Within PBEsol, RbKCdO2 (space group I4mm) is found to have a theoretical E_gap of 1.7 eV.

Pd10VTa (space group #12) was studied in PBEsol, where its lowest zone-center optical phonon frequency (negative if imaginary) equals 77.94 1/cm.

AuBa2N (space group #160) was studied in rMGGAC, where its directionally averaged hole effective mass (harmonic mean) equals 1.020 m_0.

Au3NiMg2 (space group #166) was studied in LDA (VWN), where its theoretical E_gap equals 0.0 eV.

Within BLYP, GaScInB2N5 (space group #8) is found to have a theoretical E_gap of 1.6 eV.

Within MACE-MPA-0 (machine-learned potential), NbHf3CN3 (space group #47) is found to have an average volume per atom of 12 A^3/atom.

Cl3F (space group #36) (at a pressure of 2 GPa) was studied in HSE06+BSE, where its binding energy of the first direct exciton equals 2.620 eV and its lowest optically allowed excitonic transition energy equals 3.323 eV.

Within SevenNet-l3i5 (machine-learned potential), CaZn7O8 (space group P3m1) (+1.5% biaxial strain in the (10-10) plane) is found to have an average volume per atom of 13 A^3/atom.